Calculated properties

compound & space group & theory & result \\
\hline
C13H18N4S & P-1 & r²SCAN+rVV10 & elastic constant (C11) 16.5 GPa; elastic constant (C12) 5.6 GPa; elastic constant (C13) 9.0 GPa; elastic constant (C22) 18.9 GPa; elastic constant (C23) 9.4 GPa; elastic constant (C33) 16.0 GPa \\
Ag1 Bi1 Se2 & P-3m1, No. 164 & r²SCAN+rVV10 shifted to the HSE06 gap & calculated onset above band gap 0.55 eV; onset of direct absorption at 10 per μm 1.76 eV; direct absorption at 589 nm 49 per μm; efficiency of an ideal solar cell 0.5 μm thick by direct absorption 16.4 % \\
Ag1 La1 Mg1 & P-62m, No. 189 & DFT (r2SCAN) & mean Bader charge (La) 1.26 e; mean Bader charge (Mg) 1.06 e; mean Bader charge (Ag) -2.32 e \\
Tl3Ni2PaO6 & C2/m & r²SCAN+U & volume 15 Å³/atom \\
H8 N2 S5 & P2$_1$/c, No. 14 & r²SCAN+rVV10 shifted to the HSE06 gap & onset of direct absorption at 1 per μm 3.29 eV; calculated onset above band gap 0.13 eV; onset of direct absorption at 10 per μm 3.45 eV; direct absorption at 589 nm 0.00 per μm; efficiency of an ideal solar cell 0.5 μm thick by direct absorption 2.3 % \\
LaTa4Ge2 & Cmmm & DFT (r2SCAN) & colour CIELAB (L*) 76; colour CIELAB (a*) 0.00; colour CIELAB (b*) 3; colour CIELAB (C*) 3 \\
Ga1 In1 Sr1 Zn2 & I4mm, No. 107 & DFT (r2SCAN) & volume 22 Å³/atom \\
As2 Ca1 Sb2 Sr1 & Pm, No. 6 & r²SCAN+rVV10 & electrons per atom (filled shells, Sb 5s) 1.8; band centre from the Fermi level (filled shells, Sb 5s) -9.09 eV; electrons per atom (filled shells, Sb 5p) 3.7; band centre from the Fermi level (filled shells, Sb 5p) -2.58 eV; electrons per atom (filled shells, As 4s) 1.8; band centre from the Fermi level (filled shells, As 4s) -10.87 eV \\